SiI<sub>2</sub>(a) → SiI(a) + I(a) on CoSi<sub>2</sub>(110)-Co/Si was studied in harmonic transition-state theory on r²SCAN+rVV10//rev-vdW-DF2 (remark: the same calculation in rev-vdW-DF2 missed its lab check on barriers; an adsorbate has partly split), where its log10 of the forward rate constant in s⁻¹ (200 °C) equals 10.7, its log10 of the forward rate constant in s⁻¹ (300 °C) equals 11.0 and its log10 of the forward rate constant in s⁻¹ (400 °C) equals 11.2.
Within harmonic transition-state theory on r²SCAN+rVV10//rev-vdW-DF2, the reaction Rh(acac)(cod)* → Rh(CH3C(O)CHC(CH2)O)(cod)* + H* on Rh(111) precovered with 5.7 CO per nm² (1.57 nm² cell, acac: acetylacetonate, cod: 1,5-cyclooctadiene) (remark: the same calculation in rev-vdW-DF2 missed its lab check on clean surfaces' barriers; the slab's lower magnetic state isn't used; may be too fast, as any rise to the separated fragments isn't counted) is found to have a log10 of the forward rate constant in s⁻¹ (200 °C) of 10.0, a log10 of the forward rate constant in s⁻¹ (300 °C) of 10.5 and a log10 of the forward rate constant in s⁻¹ (400 °C) of 10.9.
the reaction Ir(cyclo[CH2CH2CHCHCH2CHCHCH])(MeCp)* → Ir(MeCp)* + cyclo[CH2CH2CHCHCH2CHCHCH]* on Ir(100) was studied in harmonic transition-state theory on optB88-vdW//rev-vdW-DF2 (remark: the same calculation in rev-vdW-DF2 missed its lab check on barriers; an adsorbate's ring lies on the surface, and has nearly left its metal; close to its periodic image, so may depend on the cell's size; DFT didn't follow the whole path), where its log10 of the forward rate constant in s⁻¹ (200 °C) equals 1.7, its log10 of the forward rate constant in s⁻¹ (300 °C) equals 3.6 and its log10 of the forward rate constant in s⁻¹ (400 °C) equals 5.0.
Within harmonic transition-state theory on RPBE//rev-vdW-DF2, the reaction Mo(cyclo[CCHCHCHCH])(Cp)* → Mo(Cp)* + cyclo[CCHCHCHCH]* on Mo(321) (remark: an adsorbate's ring lies on the surface, and has nearly left its metal) is found to have a log10 of the forward rate constant in s⁻¹ (200 °C) of 10.0, a log10 of the forward rate constant in s⁻¹ (300 °C) of 10.5 and a log10 of the forward rate constant in s⁻¹ (400 °C) of 10.9.
Within harmonic transition-state theory on RPBE//rev-vdW-DF2, adsorbed CH2CCN → adsorbed CH2CC + adsorbed N on θ-CuAl2(101) with Al/Cu termination is found to have a log10 of the forward rate constant in s⁻¹ (200 °C) of 0.3, a log10 of the forward rate constant in s⁻¹ (300 °C) of 2.4 and a log10 of the forward rate constant in s⁻¹ (400 °C) of 3.9.
the conversion of adsorbed HCHO to adsorbed HCO plus adsorbed hydrogen on Ru(0001) covered beforehand by 0.6 p-cymene per nm² (1.59 nm² cell, cymene: p-cymene) was studied in harmonic transition-state theory on rev-vdW-DF2 (remark: this method missed its lab check on clean surfaces' barriers), where its log10 of the forward rate constant in s⁻¹ (200 °C) equals 13.0, its log10 of the forward rate constant in s⁻¹ (300 °C) equals 13.1 and its log10 of the forward rate constant in s⁻¹ (400 °C) equals 13.1.